Calculated properties

cubic cesium hexaiodohafnate (Cs2HfI6) (#225) by r²SCAN+rVV10 => highest phonon frequency ω_max 174 cm⁻¹, highest longitudinal-optic mode frequency at the Brillouin zone centre 172 cm⁻¹, mean vibrational frequency 71 cm⁻¹, equivalent Debye temperature for the first phonon frequency moment 136 K, widest phononic band gap 25 cm⁻¹, zero-point energy correction 13.2 meV atom⁻¹
Sc3SnS6 (R-3) by r2SCAN => highest phonon frequency ω_max 388 cm⁻¹, highest longitudinal-optic mode frequency at the Brillouin zone centre 388 cm⁻¹, mean vibrational frequency 210 cm⁻¹, equivalent Debye temperature for the first phonon frequency moment 404 K, widest phononic band gap 0 cm⁻¹, zero-point energy correction 39.1 meV atom⁻¹
cubic trizinc dinitride by r2SCAN (remark: may be too low, without LO-TO splitting) => highest phonon frequency ω_max 583 cm⁻¹
monoclinic Rb2CaCd2O4 (#12) by r2SCAN => highest phonon frequency ω_max 562 cm⁻¹, highest longitudinal-optic mode frequency at the Brillouin zone centre 562 cm⁻¹, mean vibrational frequency 219 cm⁻¹, equivalent Debye temperature for the first phonon frequency moment 421 K, widest phononic band gap 16 cm⁻¹, zero-point energy correction 40.8 meV atom⁻¹